Computed values

Compound  Space group  Theory  Remark  Result
Y3Cu4Si2Ge2  Cm  DFT (r2SCAN)  -  ρ 6.369 g/cm3; average nearest-neighbor distance ⟨dNN⟩ 2.591 Å; unit-cell parameter a 15.26 Å; lattice parameter b 4.158 Å; lattice constant c 6.577 Å; conventional-cell β 115.5 degrees
Al3In2GaN2As4  Cm  DFT (r2SCAN)  -  ρ 4.921 g/cm3; average nearest-neighbor distance ⟨dNN⟩ 2.211 Å; unit-cell parameter a 20.00 Å; lattice parameter b 3.780 Å; lattice constant c 6.691 Å; conventional-cell β 109.2 degrees
Y3Cu4SiGe3  Imm2  DFT (r2SCAN)  -  ρ 6.678 g/cm3; average nearest-neighbor distance ⟨dNN⟩ 2.591 Å; unit-cell parameter a 4.181 Å; lattice parameter b 13.82 Å; lattice constant c 6.599 Å; average nearest-neighbor distance around Si (CN = 3) 2.418 Å
TaNbAs2  Pc  DFT (r2SCAN)  -  ρ 10.07 g/cm3; average nearest-neighbor distance ⟨dNN⟩ 2.615 Å; unit-cell parameter a 4.880 Å; lattice parameter b 4.880 Å; lattice constant c 6.353 Å; conventional-cell β 112.6 degrees
HfZrTiTe3Se3  Cm  r²SCAN+D3(BJ)  -  ρ 6.390 g/cm3; average nearest-neighbor distance ⟨dNN⟩ 2.679 Å; unit-cell parameter a 14.45 Å; lattice parameter b 3.795 Å; lattice constant c 9.325 Å; conventional-cell β 107.7 degrees
Au4InSb3  Cmmm  DFT (r2SCAN)  -  ρ 11.43 g/cm3; average nearest-neighbor distance ⟨dNN⟩ 2.841 Å; average nearest-neighbor distance around In (CN = 6) 2.850 Å
CsFeI3  C2/m  DFT-PBEsol  -  ρ 4.664 g/cm3; average nearest-neighbor distance ⟨dNN⟩ 2.814 Å; unit-cell parameter a 13.24 Å; lattice parameter b 9.421 Å; lattice constant c 6.544 Å; conventional-cell β 96.56 degrees
TaW3Co6  P1  DFT (r2SCAN)  -  ρ 14.40 g/cm3; average nearest-neighbor distance ⟨dNN⟩ 2.365 Å; unit-cell parameter a 4.852 Å; lattice parameter b 4.859 Å; lattice constant c 6.419 Å; average nearest-neighbor distance around Ta (CN = 8) 2.579 Å
V2Fe3Pt3  C222  DFT-PBEsol  doubtful  ρ 13.67 g/cm3; average nearest-neighbor distance ⟨dNN⟩ 2.568 Å; unit-cell parameter a 5.275 Å; lattice parameter b 7.452 Å; lattice constant c 5.281 Å; average nearest-neighbor distance around Pt (CN = 12) 2.645 Å
Co6Pd3PtNi6  Fmm2  DFT (r2SCAN)  -  ρ 10.60 g/cm3; average nearest-neighbor distance ⟨dNN⟩ 2.523 Å; unit-cell parameter a 7.183 Å; lattice parameter b 7.441 Å; lattice constant c 14.30 Å; average nearest-neighbor distance around Pt (CN = 12) 2.568 Å
Zr8C2SO  C2/m  DFT (r2SCAN)  -  ρ 6.251 g/cm3; average nearest-neighbor distance ⟨dNN⟩ 2.334 Å; unit-cell parameter a 10.78 Å; lattice parameter b 6.720 Å; lattice constant c 7.904 Å; conventional-cell β 132.0 degrees
Bi4Se4I3Cl  Pm  DFT (r2SCAN)  -  ρ 6.369 g/cm3; average nearest-neighbor distance ⟨dNN⟩ 2.862 Å; unit-cell parameter a 8.825 Å; lattice parameter b 4.213 Å; lattice constant c 11.00 Å; conventional-cell β 91.91 degrees
LuInTeSe  Cm  hybrid DFT (HSE06)  -  ρ 6.454 g/cm3; average nearest-neighbor distance ⟨dNN⟩ 2.921 Å; unit-cell parameter a 7.236 Å; lattice parameter b 12.54 Å; lattice constant c 9.022 Å; conventional-cell β 110.5 degrees
Sr2InAu3Sn4  P-4m2  DFT (r2SCAN)  -  ρ 8.738 g/cm3; average nearest-neighbor distance ⟨dNN⟩ 2.915 Å; average nearest-neighbor distance around Sn (CN = 4) 2.833 Å
Sr2NiPdSe4  C2/m  DFT (r2SCAN)  -  ρ 5.369 g/cm3; average nearest-neighbor distance ⟨dNN⟩ 2.568 Å; average nearest-neighbor distance around Pd (CN = 4) 2.473 Å; average nearest-neighbor distance around Ni (CN = 4) 2.373 Å
Pt4Zn2InGa  Amm2  DFT (r2SCAN)  -  ρ 14.97 g/cm3; average nearest-neighbor distance ⟨dNN⟩ 2.721 Å; unit-cell parameter a 5.739 Å; lattice parameter b 5.747 Å; lattice constant c 14.74 Å; average nearest-neighbor distance around Zn (CN = 12) 2.786 Å